transition-state theory on optB88-vdW//r2SCAN+rVV10 gives the reaction WF6 → WF5* + F* at a full inhibitor layer of acetylacetone (enol) (bound by Hacac → C5H7O2* + ½ H2; 2.7 per nm²) on clean (110) facet of W (1.48 nm² cell, gas at 10 Pa) (remark: not checked against measurements; the adsorbed precursor is ionized, so this holds only at about one per cell; the inhibitors move aside, over an unknown barrier; the top may be a constrained point on the way into the layer; with estimated vibrations) a log k (base 10, k in s⁻¹) for the surface reaction from the adsorbed state at 400 °C of -1.1.
transition-state theory on rev-vdW-DF2//r2SCAN+rVV10 predicts that the reaction Ru(tmm)(CO)3 → Ru(tmm)(CO)3* (between the inhibitors; Ru(tmm)(CO)3 = tricarbonyl(trimethylenemethane)ruthenium) at a full inhibitor layer of (3-aminopropyl)triethoxysilane (bound by APTES → SiC9H22NO3* + ½ H2; 1.3 per nm²) on clean (0001) facet of Ru (1.57 nm² cell, gas at 10 Pa) (remark: not checked against measurements; from a constrained structure, not a true saddle; the top may be a constrained point on the way into the layer; with estimated vibrations) has a log k (base 10, k in s⁻¹) for the surface reaction from the adsorbed state at 250 °C of 7.2.
transition-state theory on rev-vdW-DF2//r2SCAN+rVV10 gives the reaction Ru(tmm)(CO)3 → Ru(tmm)(CO)2* + CO* (Ru(tmm)(CO)3 = tricarbonyl(trimethylenemethane)ruthenium) at a full inhibitor layer of methanethiol (bound by MeSH → CH3S* + ½ H2; 6.1 per nm²), less one molecule per cell, on bare Cu(111) (1.48 nm² cell, gas at 10 Pa) (remark: not checked against measurements; a spectator ligand has slipped on or left its metal; an unconfirmed saddle; the inhibitors move aside, over an unknown barrier; the top may be a constrained point on the way into the layer; with estimated vibrations) a log k (base 10, k in s⁻¹) for the surface reaction from the adsorbed state at 250 °C of -6.0.
transition-state theory on rev-vdW-DF2//r2SCAN+rVV10 predicts that the reaction ZnEt2 → ZnEt* + Et* (ZnEt2 = diethylzinc) on a-Al2O3 (7.2 OH/nm²) (1.11 nm² cell, gas at 10 Pa) (remark: this method missed its lab check on sticking probabilities; an approximate top, which may be no true saddle; one patch of a glass that a learned potential made; other bonds change too; the slab has a lower form; with estimated vibrations) has a log k (base 10, k in s⁻¹) for the surface reaction from the adsorbed state at 250 °C of 1.6.
transition-state theory on optB88-vdW//r2SCAN+rVV10 gives the reaction [C2H6N]* + Ru(tmm)(CO)3 → [C2H6N]Ru(tmm)(CO)2* + CO (Ru(tmm)(CO)3 = tricarbonyl(trimethylenemethane)ruthenium) at a full inhibitor layer of (dimethylamino)trimethylsilane (bound by SiMe3(NMe2) → SiC3H9* + C2H6N*; 0.8 per nm²) on unpassivated a-HfO2 slab without adsorbates (1.19 nm² cell, gas at 10 Pa) (remark: not checked against measurements; an unconfirmed saddle; one patch of a glass that a learned potential made; with estimated vibrations) a log k (base 10, k in s⁻¹) for the surface reaction from the adsorbed state at 250 °C of -9.6.
transition-state theory on optB88-vdW//r2SCAN+rVV10 gives the reaction [C4H9S]* + AlHMe2 → Me* + [C4H9S]AlHMe (AlHMe2 = hydridodimethylaluminium) at a full inhibitor layer of butanethiol (bound by BuSH → C4H9S* + ½ H2; 5.6 per nm²), less one molecule per cell, on clean (100) surface of TiN (1.78 nm² cell, gas at 10 Pa) (remark: not checked against measurements; from a constrained structure, not a true saddle; other bonds change too; the products lie above the transition state; the reference layer relaxed to a lower form; the top may be a constrained point on the way into the layer; with estimated vibrations) a log k (base 10, k in s⁻¹) for the surface reaction from the adsorbed state at 250 °C of 0.2.
transition-state theory on HSE06-D3(BJ)//r2SCAN+rVV10 predicts that the reaction MoF6 → MoF5* + F* on GaN(0001) fully covered by OH and H2O in a 3:1 ratio, one per top Ga site (1.05 nm² cell, gas at 10 Pa) (remark: r2SCAN+rVV10 missed its lab check on sticking probabilities; includes a surface proton's move; other bonds change too; the polar slab has an unscreened field; the saddle may be that of another motion; the slab has a lower form; with estimated vibrations) has a log k (base 10, k in s⁻¹) for the surface reaction from the adsorbed state at 250 °C of 0.5.
transition-state theory on rev-vdW-DF2//r2SCAN+rVV10 predicts that the reaction O-[C4H12NSi]* + HfCl4 → O-HfCl3* + [C4H12NSi]Cl at a full inhibitor layer of bis(dimethylamino)dimethylsilane (bound by SiMe2(NMe2)2 + H* → SiC4H12N* + C2H7N; 1.4 per nm²), less one molecule per cell, on Cu native-oxide surrogate, Cu2O(100) with 5.6 bridging OH per square nanometer (1.43 nm² cell, gas at 10 Pa) (remark: not checked against measurements; with estimated vibrations) has a log k (base 10, k in s⁻¹) for the surface reaction from the adsorbed state at 250 °C of -5.8.
transition-state theory on optB88-vdW//r2SCAN+rVV10 predicts that the reaction Ru(cymene)(chd·H)* + H2 → Ru(chd·H)(H2)* + cymene on β-Si3N4(0001) with 6.0 OH and 6.0 NH per nm², carrying the product of O-H* + Ru(cymene)(chd) → O-Ru(cymene)(chd·H)* (1.50 nm² cell, gas at 10 Pa) (remark: not checked against measurements; a lower path may exist; from a constrained structure, not a true saddle; the slab has a lower form; with estimated vibrations) has a log k (base 10, k in s⁻¹) for the surface reaction from the adsorbed state at 250 °C of -1.1.
transition-state theory on ωB97M-V//r2SCAN+rVV10 predicts that the reaction Si-H* + SiCl4 → Si-Cl* + SiHCl3 on Si0.5Ge0.5(100)-2×1 surface with one hydrogen atom bonded to each end of every dimer (1.22 nm² cell, gas at 10 Pa) (remark: r2SCAN+rVV10 missed its lab check on sticking probabilities; one random arrangement of the alloy; with estimated vibrations) has a log k (base 10, k in s⁻¹) for the surface reaction from the adsorbed state at 250 °C of -4.8.
transition-state theory on HSE06-D3(BJ)//r2SCAN+rVV10 predicts that the reaction Ru(tmm)(CO)3 → Ru(tmm)(CO)2* + CO (Ru(tmm)(CO)3 = tricarbonyl(trimethylenemethane)ruthenium) on H-terminated Ge(100)-(2×1), one H per surface dimer atom (1.28 nm² cell, gas at 10 Pa) (remark: r2SCAN+rVV10 missed its lab check on sticking probabilities; with estimated vibrations) has a log k (base 10, k in s⁻¹) for the surface reaction from the adsorbed state at 250 °C of -1.3.
transition-state theory on rev-vdW-DF2//r2SCAN+rVV10 predicts that the reaction [C12H28NSi]* + MoO2Cl2 → Cl* + [C12H28NSi]MoO2Cl* at a full inhibitor layer of (dimethylamino)dimethyl(octyl)silane (bound by SiMe2(nOct)(NMe2) → SiC12H28N* + ½ H2; 2.6 per nm²) on clean (110) facet of Mo (1.54 nm² cell, gas at 10 Pa) (remark: not checked against measurements; from a constrained structure, not a true saddle; the adsorbed precursor is ionized, so this holds only at about one per cell; the top may be a constrained point on the way into the layer; with estimated vibrations) has a log k (base 10, k in s⁻¹) for the surface reaction from the adsorbed state at 400 °C of 0.3.
transition-state theory on rev-vdW-DF2//r2SCAN+rVV10 gives the reaction MoOCl4 → MoOCl3* + Cl* (opening one of the surface's Si-O bonds) on (101)-oriented α-cristobalite SiO2 capped with 4.9 Cl atoms per nm² of surface (1.63 nm² cell, gas at 10 Pa) (remark: this method missed its lab check on sticking probabilities; a lower path may exist; with estimated vibrations) a log k (base 10, k in s⁻¹) for the surface reaction from the adsorbed state at 250 °C of -21.5.
transition-state theory on HSE06-D3(BJ)//r2SCAN+rVV10 gives the reaction [C6H5N]H* + MoO2Cl2 → [C6H5N]MoOCl2(OH)* at a full inhibitor layer of aniline (bound by aniline + OH* → C6H6N* + H2O; 3.6 per nm²) on wurtzite CoO(0001) with 5.7 bridging OH per nm² (a model of cobalt's native oxide) (1.40 nm² cell, gas at 10 Pa) (remark: not checked against measurements; an unconfirmed saddle; its electronic state is in doubt; with estimated vibrations) a log k (base 10, k in s⁻¹) for the surface reaction from the adsorbed state at 400 °C of -4.8.
transition-state theory on HSE06-D3(BJ)//r2SCAN+rVV10 gives the reaction [C6H5N]H* + Ru(EtCp)2 → [C6H5N]Ru(EtCp)* + EtCpH (Ru(EtCp)2 = bis(ethylcyclopentadienyl)ruthenium) at a full inhibitor layer of aniline (bound by aniline + OH* → C6H6N* + H2O; 2.7 per nm²), less one molecule per cell, on amorphous MoO3 with 4.1 OH per nm² (a model of molybdenum's native oxide) (1.46 nm² cell, gas at 10 Pa) (remark: not checked against measurements; one patch of a glass that a learned potential made; with estimated vibrations) a log k (base 10, k in s⁻¹) for the surface reaction from the adsorbed state at 250 °C of -12.2.